Computed values

Within optB88-vdW//rev-vdW-DF2, the decomposition of adsorbed SiO to O and Si adatoms over cobalt/silicon-terminated CoSi(100) (remark: the same calculation in rev-vdW-DF2 missed its lab check) is found to have a forward barrier Ea,fwd, referenced to the adsorbed reactant of 0.56 eV and an ETS relative to the gas-phase reactant of -1.85 eV.